{"compound": "AlN", "space_group": "P63mc", "system": "Ca replacing Al at a mixed edge–screw threading dislocation with an a+c Burgers vector, Burgers vector b = 1/3⟨11-23⟩, ξ ∥ [0001], glide plane (1-100), most stable core structure found, defect spacing of 10.0 Å along the dislocation line", "method": "r2SCAN meta-GGA", "distance from Ca to its nearest atom (in the bulk, charge -1) [Å]": 2.20, "Löwdin charge of Ca (in the bulk, charge -1) [e]": 1.84}
{"compound": "Si", "space_group": "Fd-3m", "system": "interstitial Ca at the perfect screw dislocation, Burgers vector 1/2⟨110⟩, line along ⟨110⟩, core structure: glide set, reconstructed with a double period, one defect per 15.4 Å of line", "method": "r2SCAN meta-GGA", "distance from Ca to its nearest atom (at the core, charge +1) [Å]": 2.83, "Löwdin charge of Ca (at the core, charge +1) [e]": 1.74, "Hirshfeld moment of Ca (at the core, charge +1) [μB]": 0.07, "distance of its best site from the core's centre (charge +1) [Å]": 1.4, "excess Voronoi volume of its best site in the clean core (charge +1) [%]": 4.7}